Computed values

PET-MAD-S 1.6 (machine-learned potential) predicts that Ga_Ge in WGeSi (space group I4mm, no. 107) (1 out of 9) has a substitution energy E_sub of -0.31 eV.

PET-OMAD-S (machine-learned potential) gives the (11-20) surface of Sn2GeSeTe2 (space group P3m1) (8.5 Å film) a specific surface energy of 0.28 J/m2.

PBE+D3(BJ) gives W2S3Se (space group Cm) a calculated band gap Eg of 0.90 eV.

DFT (PBEsol) predicts that the MnFeNi2 (100) surface (space group I-4m2, no. 119) (7.0-Å-thick slab) (remark: not the ground state) has an average nearest-neighbor distance of 2.400 Å, a slab thickness d between the centres of the outermost atoms of 5.795 Å and a shortest interatomic distance of 2.345 Å.

DFT (PBEsol) predicts that Al_Cd (site 2 of 4) in Cd4ZnS3Se2 (space group R3m, no. 160) (x_Al = 25%) has a lattice constant a of 4.125 Å, a unit cell dimension c of 49.28 Å, an average bond length at the dopant site (4 nearest neighbors) of 2.401 Å and a per-atom volume change ΔV/V0 of -3.079 %.

DFT (PBEsol) gives the SnS (010) surface (space group Pnma, no. 62) (8.1-Å-thick slab) a calculated band gap Eg of 1.06 eV. Experiment gives bulk SnS (herzenbergite, Pnma) a band gap of 1.1 eV (indirect).

DFT (PBEsol) predicts that NbCoPb (space group F-43m) has a compression modulus of 161 GPa.

HSEsol gives the CaCl2 (110) surface (space group Fm-3m, no. 225) (9.4-Å-thick slab) an E_vac − E_CBM of 1.43 eV.

DFT (r2SCAN) gives Nb6AlIn (space group Pm-3) an electronic density of states near the Fermi level (within about 0.4 eV) of 1.170 states/eV per atom.

DFT (PBEsol) predicts that the (010) surface of In2SbBi (space group P21/m) (9.7 Å film) (remark: doubtful) has an electronic density of states near the Fermi level (within about 0.2 eV) of 0.358 states/eV per atom.

DFT (PBEsol) gives Sb_Ge (site 2 of 2) in Ge3SiO8 (space group Cmmm, no. 65) (1 out of 6) a lattice constant a of 6.306 Å, a unit-cell parameter b of 6.269 Å, a unit cell dimension c of 5.818 Å, an average bond length at the dopant site (6 nearest neighbors) of 2.031 Å and a per-atom volume change ΔV/V0 of 5.463 %.

DFT (PBEsol) gives K2Hg2BiSb (space group P-6m2) a lattice constant a of 4.885 Å and a unit cell dimension c of 10.18 Å.

DFT (r2SCAN) predicts that the (110) surface of inverse Heusler Mn2CoSi (space group F-43m) (4.0 Å film) has an electronic density of states near the Fermi level (within about 0.2 eV) of 0.624 states/eV per atom, a spin polarization near EF of -24.07 % and a largest single-site spin moment (m_max) of 3.913 μB.

DFT (PBE) gives PbGe7 (space group Pmm2, no. 25) an electronic density of states near the Fermi level (within about 0.4 eV) of 0.083 states/eV per atom.

SevenNet-0 (machine-learned potential) predicts that Na2PdF4 (space group P2_1/c, no. 14) has a highest phonon frequency at q = 0 for the cell used in the calculation of 467.6 cm⁻¹.

DFT (PBEsol) predicts that neutral v_In (next to 1 P and 3 Sb) in In2PSb (space group R3m, no. 160) (32-atom supercell, elemental reference states) has a defect formation enthalpy ΔHf of 1.74 eV.

DFT (LDA) predicts that the Cd2HgSeTe2 (010) surface (space group Imm2, no. 44) (9.2-Å-thick slab) has a valence band maximum below the vacuum level of 5.42 eV.

MACE-MPA-0 (machine-learned potential) gives Ga_Si in GeSiN2O (space group P2_1, no. 4) (1 out of 6) a substitution energy E_sub of 2.69 eV.

DFT (r2SCAN) gives the TiNbRuAl2 (110) surface (space group I4mm, no. 107) (4.3-Å-thick slab) a calculated band gap Eg of 0.00 eV.

hybrid DFT (HSE06) predicts that Y2Sc2AlIn3N8 (space group P2, no. 3) has a calculated band gap Eg of 2.15 eV.

DFT (PBE) gives Mg4GeSiO8 (space group P3m1) a lattice constant a of 6.037 Å and a unit cell dimension c of 4.906 Å.

MACE-MPA-0+D3(BJ) (machine-learned potential) gives neutral v_N (site 2 of 8) in Sn3Ge3N8 (space group Pm, no. 6) (28-atom supercell, elemental reference states) a defect formation enthalpy ΔHf of 1.25 eV.

PBE+D3(BJ) gives neutral v_Te (site 1 of 5) in CuSb2AlTe5 (space group P3m1, no. 156) (supercell of 36 atoms) an average outward displacement of the defect's nearest neighbors of 0.128 Å and a maximum atomic displacement in the host lattice of 0.186 Å.

DFT (PBE) gives F_O (next to 1 Nb) in Ba2FeNbO6 (space group P4/mmm, no. 123) (x_F = 16.7%) a lattice constant a of 4.022 Å, a unit cell dimension c of 8.761 Å, a mean separation between the doped site and its nearest neighbour (NN) of 2.202 Å and a per-atom volume change ΔV/V0 of 3.587 %.